Formula, Symmetry, Case, Theory, Remark, Principal ¹⁷O hyperfine value (smallest in size) [MHz], Principal ¹⁷O hyperfine value (middle in size) [MHz], Principal ¹⁷O hyperfine value (largest in size) [MHz], Core-polarization part of the isotropic ¹⁷O hyperfine coupling [MHz]
θ-aluminium oxide, C2/m, "missing Al atom (v_Al), charge -1, spin 1, on the Al site with 4 O at a mean 1.77 Å, about C2h symmetry, nucleus: O with 2 Al at 1.89 Å, with the most spin, mean of 2 alike", hybrid DFT (HSE06), -, 41.6, 42.2, -158, 55.7
alpha-quartz SiO2, P3221, "Ga on Si's site next to interstitial H, charge -1, spin 1/2, about C1 symmetry, nucleus: O with 1 Si at 1.58 Å and 1 Ga at 1.84 Å, 1.84 Å from the atom with the most spin", hybrid DFT (HSE06), this charge is never the stable one, -49.4, -50.1, -89.0, 9.71
cubic yttrium(III) oxide, -, "missing Y atom (v_Y), charge +1, spin 1, on the Y site with 6 O at a mean 2.28 Å, about C1 symmetry, nucleus: O with 3 Y at 2.15 to 2.23 Å, 3.14 Å from the atom with the most spin", hybrid DFT (HSE06), the state is in doubt, 0.61, 1.03, -11.4, 3.57
indium gallium zinc oxide, P2/m, "Se on the O site (Se_O), Ga and Zn ordered in rows, charge +1, spin 1/2, on the O site with 2 Ga and 2 Zn at a mean 2.03 Å, about Cs symmetry, nucleus: O with 1 Zn at 1.94 Å and 3 In at 2.17 to 2.18 Å, 2.96 Å from the atom with the most spin", hybrid DFT (HSE06), this charge is never the stable one, -11.4, -11.4, -46.3, 9.94
β-gallia, C2/m, "Fe on the Ga site (Fe_Ga), charge 0, spin 5/2, on the Ga site with 6 O at a mean 2.00 Å, about Cs symmetry, nucleus: O with 2 Ga at 1.83 Å and 1 Fe at 1.96 Å, 1.96 Å from the atom with the most spin", hybrid DFT (HSE06), -, -12.5, -15.2, -19.7, 2.65
baddeleyite-type hafnium dioxide, -, "N on the O site (N_O), charge 0, spin 1/2, on the O site with 3 Hf at a mean 2.08 Å, about C1 symmetry, nucleus: O with 3 Hf at 2.03 to 2.15 Å, 2.78 Å from the atom with the most spin", hybrid DFT (HSE06), this charge is never the stable one, -6.10, -6.38, -22.6, 4.38
monoclinic zirconium oxide, P2₁/c, "Mg on the Zr site (Mg_Zr), charge -1, spin 1/2, about C1 symmetry, nucleus: O with 2 Zr at 1.97 to 2.09 Å and 1 Mg at 2.02 Å, 2.81 Å from the atom with the most spin", hybrid DFT (HSE06), this charge is never the stable one, -0.54, -0.60, -9.14, 2.14
hexagonal La2O3, P-3m1, "vacancy of La, charge 0, spin 1/2, about C1 symmetry, nucleus: O with 1 O at 1.33 Å and 2 La at 2.63 to 2.84 Å, part of the defect and with the most spin", hybrid DFT (HSE06), "a lower, rearranged state exists; the state is in doubt", 53.4, 56.6, -238, 81.3
hafnium zirconate, Pc, "N on the O site (N_O), polar orthorhombic phase, Hf and Zr in alternate (001) planes, charge +2, spin 1/2, on the O site with 2 Hf and 1 Zr at a mean 2.11 Å, about C1 symmetry, nucleus: O with 1 N at 1.38 Å, 2 Hf at 2.21 to 2.29 Å and 1 Zr at 2.45 Å, 1.38 Å from the atom with the most spin", hybrid DFT (HSE06), -, 10.3, 13.9, -63.8, 19.0
zinc(II) oxide, -, "Al-vacancy pair (Al_Zn–v_Zn), charge 0, spin 1/2, about C1 symmetry, nucleus: O with 4 Zn at 1.96 to 1.99 Å, 3.0 Å from the atom with the most spin", hybrid DFT (HSE06), -, 1.33, 1.38, -16.0, 4.80
sinoite (disilicon dinitride oxide), -, "O-vacancy pair (O_N–v_Si), charge -2, spin 1/2, about C1 symmetry, nucleus: O with 2 Si at 1.62 Å, part of the defect, 3.04 Å from the atom with the most spin", hybrid DFT (HSE06), -, 1.53, 2.16, 2.34, 0.01
rutile titania, -, "missing O atom (v_O), charge 0, spin 1, about C1 symmetry, nucleus: O with 3 Ti at 1.87 to 2.03 Å, 2.03 Å from the atom with the most spin, the higher in isotropic coupling's size of 2 such", hybrid DFT (HSE06), -, 0.30, 3.93, 4.75, -0.61